Simulation summary

At the Meep, on r2SCAN+rVV10 level, Ir$_{3}$Rh$_{2}$AgSb$_{4}$Te$_{2}$Se$_{6}$ (P-1) shows an extinction ratio of the wire-grid polarizer at 365 nm of 41.7 dB and a transmittance of the wire-grid polarizer at 365 nm of 62 %. According to Meep, on r2SCAN+rVV10, TiSiSe (P4/nmm) has an extinction ratio of the wire-grid polarizer at 365 nm of 37.7 dB and a transmittance of the wire-grid polarizer at 365 nm of 63 %. According to Meep, on r2SCAN+rVV10, Sc$_{2}$SiSe (I4$_{1}$/amd) has an extinction ratio of the wire-grid polarizer at 365 nm of 23.6 dB and a transmittance of the wire-grid polarizer at 365 nm of 65 %. According to Meep, on r2SCAN+rVV10, AgRh2Ir3Sb4Se8 (P-3) (gap: HSE06, wavelength: 365, period: 100, width: 30, height: 150) has an extinction ratio of the wire-grid polarizer at 365 nm of 41.9 dB and a transmittance of the wire-grid polarizer at 365 nm of 62 %.